PET-OMAD-S (machine-learned potential) run on Cs2ScAlTe4 (C2) finished: compression modulus = 12 GPa
DFT (PBEsol) run on CaPtSiN (P4/nmm, No. 129) finished: compression modulus = 134 GPa
PET-OMAD-S (machine-learned potential) run on SrCu2Si2 (Fmmm, No. 69) finished: compression modulus = 86 GPa
DFT (PBEsol) run on MgCd2HgS2Se2 (Pm) finished: compression modulus = 55 GPa
DFT (PBEsol) run on NbCo2Ni (P4/mmm, No. 123) finished: compression modulus = 249 GPa
DFT (PBEsol) run on TiZn2Sb (P4/mmm) finished: compression modulus = 97 GPa
HSE06 hybrid DFT run on BaCaZn2Sn2 (P-3m1) finished: compression modulus = 40 GPa
PET-OMat-S (machine-learned potential) run on MgCu4Al (F-43m) finished: compression modulus = 110 GPa
DFT (PBEsol) run on Ba4Tl3InSb4 (Cm, No. 8) finished: compression modulus = 31 GPa
DFT (PBEsol) run on TaZr2W2Mo (Amm2, No. 38) finished: compression modulus = 186 GPa
DFT (PBEsol) run on InGaAsBi (I212121, No. 24) finished: compression modulus = 48 GPa
HSE06 hybrid DFT run on YRhIn2 (Cmcm, No. 63) finished: compression modulus = 95 GPa
DFT (PBEsol) run on Ta3CrRu4 (Im-3m) finished: compression modulus = 264 GPa
DFT (PBEsol) run on Ti2TaSn (P4/mmm, No. 123) finished: compression modulus = 139 GPa
DFT (PBEsol) run on K3In2I5 (C2/m, No. 12) finished: compression modulus = 14 GPa
SevenNet-0 (machine-learned potential) run on MgHgZn2Te3Se (Cm) finished: compression modulus = 41 GPa
DFT (PBEsol) run on TaNbCo6 (P4/mmm, No. 123) finished: compression modulus = 268 GPa
DFT (PBEsol) run on AlP3 (R-3m) finished: compression modulus = 80 GPa
DFT (PBEsol) run on LaTiAs2 (R-3m, No. 166) finished: compression modulus = 95 GPa
GAM run on Rb4AuBr3 (Cmmm, No. 65) finished: compression modulus = 13 GPa
PET-OMat-S+D3(BJ) (machine-learned potential) run on CsBeP (P4/nmm, No. 129) finished: compression modulus = 24 GPa
MACE-MPA-0 (machine-learned potential) run on Sc2CSb (P63/mmc, No. 194) finished: compression modulus = 90 GPa
DFT (PBEsol) run on LaYIr2B2N2 (P4mm, No. 99) finished: compression modulus = 211 GPa
PET-OMAD-S (machine-learned potential) run on YSc4InN6 (P-3m1, No. 164) finished: compression modulus = 191 GPa